Calculated properties

According to DFT (PBEsol), a 5-atom palladium nucleus on clean TiN(111) (Ti-terminated) (lowest heaped or upright form) (remark: includes a change of the slab's own moment; the slab's magnetism may be an artefact) has a minimum intra-cluster Pd-Pd bond length of 2.62 Å, a closest contact with a surface Ti atom of 2.48 Å, a Bader charge transfer from the cluster to the support (positive when the cluster loses electrons) of -3.29 e, a Hirshfeld-partitioned net spin moment on the supported cluster of 0.0 Bohr magnetons and an adhesion energy from a single-point free-cluster reference at the supported geometry (positive if bound) of 15.33 eV.
According to r²SCAN+rVV10, 3-atom Pd cluster on the Mo(110) surface (lowest flat-lying form) has a minimum intra-cluster Pd-Pd bond length of 2.79 Å, a closest contact with a surface Mo atom of 2.54 Å, a Bader charge transfer from the cluster to the support (positive when the cluster loses electrons) of -1.57 e, a Hirshfeld-partitioned net spin moment on the supported cluster of 0.0 Bohr magnetons and an adhesion energy from a single-point free-cluster reference at the supported geometry (positive if bound) of 12.40 eV.
At the r²SCAN+rVV10 level, a 2-atom Pd cluster on bare NiSi(010), in the setting Pnma, whose b is the shortest axis (lowest form found, including any reaction with the surface) (remark: may include a change of the surface itself; it reacts with the surface, and a lower structure may well be missing; the thin slab distorts; the surface is metastable, as it has a lower form) shows a minimum intra-cluster Pd-Pd bond length of 2.97 Å, a closest contact with a surface Si atom of 2.34 Å, a Bader charge transfer from the cluster to the support (positive when the cluster loses electrons) of -1.06 e, a Hirshfeld-partitioned net spin moment on the supported cluster of 0.0 Bohr magnetons and an adhesion energy from a single-point free-cluster reference at the supported geometry (positive if bound) of 9.77 eV.
According to r²SCAN+rVV10, a 4-atom Pd cluster on bare WC(0001), ending in W (lowest flat-lying form) has a minimum intra-cluster Pd-Pd bond length of 2.87 Å, a closest contact with a surface W atom of 2.58 Å, a Bader charge transfer from the cluster to the support (positive when the cluster loses electrons) of -2.03 e, a Hirshfeld-partitioned net spin moment on the supported cluster of 0.0 Bohr magnetons and an adhesion energy from a single-point free-cluster reference at the supported geometry (positive if bound) of 15.64 eV.
At the r²SCAN+rVV10 level, a 5-atom Pd cluster on Ru(0001), with a quarter layer of O in hcp hollows (2×2) (lowest flat-lying form) (remark: the slab's magnetism may be an artefact) shows a minimum intra-cluster Pd-Pd bond length of 2.72 Å, a closest contact with a surface Ru atom of 2.61 Å, a Bader charge transfer from the cluster to the support (positive when the cluster loses electrons) of -0.30 e, a Hirshfeld-partitioned net spin moment on the supported cluster of 0.0 Bohr magnetons and an adhesion energy from a single-point free-cluster reference at the supported geometry (positive if bound) of 12.55 eV.